First-principles data

In experiments on AgCl (Fm-3m), the electron affinity is 3 eV.
Q: What does DFT-PBE give for the (001) rocksalt AgCl surface (space group Fm-3m) (8.2 Å slab)?
A: The electron affinity is 4.37 eV.

Experiment gives CuGaSe2 (I-42d) an electron affinity of 4 eV.
Q: What does MS2 give for the (110) chalcopyrite CuGaSe2 surface (space group I-42d) (7.9 Å slab)?
A: The electron affinity is 3.91 eV.